Computed values

Within optB86b-vdW on r²SCAN geometries, a Cu atom occupying a C lattice site (CuC) in Mo2C in Pbcn, no. 60 (chemical-potential range limited by precipitation of the pure elements or by vacancies forming spontaneously, without other compounds as competing phases) (remark: not checked against measurements) is found to have a solution energy (Mo-rich, Cu from bulk Cu) of 4.01 eV and a solution energy (C-rich, Cu from bulk Cu) of 4.57 eV.
One Ne atom in normal-density amorphous SiO2 generated by bond switching (lowest-energy solute site in one amorphous cell, centred 3.04 Å from the nearest atom of the solute-free host, minimum solute–host separation r(Ne–O) = 3.05 Å) was studied in PBE0-D3(BJ) on r²SCAN+rVV10 geometries (remark: not checked against measurements; the glass is a bond-switching model), where its solution energy (from the free gas, negative if bound) equals -0.10 eV.
One Ar atom in amorphous hydrogenated carbon (a-C:H) containing 36 at.% hydrogen (C96H54 model) (lowest-energy solute site in one amorphous cell, centred 2.8 Å from the nearest atom of the solute-free host, minimum solute–host separation r(Ar–H) = 2.80 Å) was studied in PBE0-D3(BJ) on r²SCAN+rVV10 geometries (remark: not checked against measurements; the glass is a bond-switching model), where its solution energy (from the free gas, negative if bound) equals -0.24 eV.
Within DD-PBE0 on r²SCAN geometries, an extra Be atom in amorphous Al2O3 (charge +2, Fermi level at mid-gap, mean over cells' lowest sites) (remark: not checked against measurements; a learned potential made the glass; the glass settled further in some cells) is found to have a solution energy (against a free Be atom) of -6.73 eV.
Within PBEsol on rescaled r²SCAN geometries, an interstitial O atom (O_i) in Ru in P63/mmc, no. 194 (most favorable site, O 4-fold coordinated to Ru, μ_O referenced to H2O consumed and H2 formed) (remark: the same calculation in r2SCAN missed its lab check on heats of solution) is found to have a solution energy (without zero-point energy) of 3.89 eV and a solution energy (with zero-point energy from r2SCAN) of 3.71 eV.
A W atom occupying a Ta lattice site (WTa) in Ta2N in P-31m, no. 162 was studied in optB86b-vdW on r²SCAN geometries (remark: not checked against measurements), where its solution energy (against bulk W and bulk Ta) equals 1.27 eV.
A Mn atom occupying a N lattice site (MnN) in ZrN in Fm-3m, no. 225 (chemical-potential range limited by precipitation of the pure elements or by vacancies forming spontaneously, without other compounds as competing phases) was studied in optB86b-vdW on r²SCAN geometries (remark: not checked against measurements), where its solution energy (Zr-rich, Mn from bulk Mn) equals 3.73 eV and its solution energy (N-rich, Mn from bulk Mn) equals 6.55 eV.
an extra Ge atom in fluorosilicate glass (SiOF) with 7% F (charge +1, Fermi level at mid-gap, mean over cells' lowest sites) was studied in PBEsol on r²SCAN geometries (remark: not checked against measurements; the glass is a bond-switching model), where its solution energy (against bulk Ge) equals 2.98 eV and its solution energy (against a free Ge atom) equals -1.17 eV.